DFT results

Calculations on a rearranged form of hydroxylated tetragonal SrTiO3(001), SrO-ended, with OH that bridge two Sr and lattice OH, after replacing 5.0 OH per nm² by Cl (1.21 nm² cell) with HSE06//r²SCAN+rVV10 (remark: a rebuilt layer, which a real surface needn't reach) yield a modification-induced vacuum level shift, measured against the potential deep inside the slab of 1.77 eV.

With r²SCAN+rVV10, we obtain for reconstructed α-cristobalite SiO2(101) bearing NH2, after adsorption of 2.5 HCl/nm² (surface unit cell of 1.63 nm²) (remark: the surface is metastable, as it has a lower form) a modification-induced vacuum level shift, measured against the potential deep inside the slab of 1.30 eV.

With HSE06//r²SCAN+rVV10, we obtain for GaN(10-10) with 6.1 × 10¹⁴ OH cm⁻² replaced by F, starting from one OH per top Ga and one H per top N (surface unit cell of 0.99 nm²) a modification-induced vacuum level shift, measured against the potential deep inside the slab of 1.56 eV.

With HSE06//r²SCAN+rVV10, we obtain for a rearranged bare (0001)-oriented beta-Si3N4 surface that has adsorbed 9.3 × 10¹⁴ HF molecules/cm² (surface unit cell of 1.50 nm²) (remark: a rebuilt layer, which a real surface needn't reach) a modification-induced vacuum level shift, measured against the potential deep inside the slab of -0.87 eV.

With HSE06//r²SCAN+rVV10, we obtain for H-capped Ge(111) (H:Ge = 1:1 in the top layer) carrying 1.6 adsorbed O per nm² (surface unit cell of 1.25 nm²) (remark: r2SCAN+rVV10 missed its lab check on level shifts) a modification-induced vacuum level shift, measured against the potential deep inside the slab of 0.18 eV.

With RPBE//r²SCAN+rVV10, we obtain for Si0.5Ge0.5(100)-p(2×2) buckled dimers + 9.8 O/nm² (adsorbed on the bare surface) (surface unit cell of 1.23 nm²) (remark: a rebuilt layer, which a real surface needn't reach; one random arrangement of the alloy; r2SCAN+rVV10 missed its lab check on level shifts) a modification-induced vacuum level shift, measured against the potential deep inside the slab of -0.57 eV.

Calculations on initially bare Si(100), with buckled dimers (p(2×2)), after adsorbing 1.7 I per nm² (1.18 nm² cell) with r²SCAN+rVV10 (remark: this method missed its lab check on level shifts) yield a modification-induced vacuum level shift, measured against the potential deep inside the slab of 0.11 eV.

Calculations on S-substituted monoclinic WO3(001) (2.8 O/nm² replaced, initially bare surface) (surface unit cell of 1.08 nm²) with rev-vdW-DF2//r²SCAN+rVV10 yield a modification-induced vacuum level shift, measured against the potential deep inside the slab of -0.65 eV.

Calculations on 4H-SiC(000-1), with one H on each top C atom, after replacing 9.2 H per nm² by Cl (0.98 nm² cell) with rev-vdW-DF2//r²SCAN+rVV10 (remark: a rebuilt layer, which a real surface needn't reach; on the hexagonally stacked one of this polytype's two terraces; r2SCAN+rVV10 missed its lab check on level shifts) yield a modification-induced vacuum level shift, measured against the potential deep inside the slab of 2.55 eV.

With r²SCAN+rVV10, we obtain for a slab of AlN(0001) passivated with NH2 on ¾ of its uppermost Al atoms and NH3 on the remaining ¼, at an added HCl coverage of 1.0 per nm² (surface unit cell of 1.00 nm²) (remark: a rebuilt layer, which a real surface needn't reach; the polar slab has an unscreened field) a modification-induced vacuum level shift, measured against the potential deep inside the slab of 0.72 eV.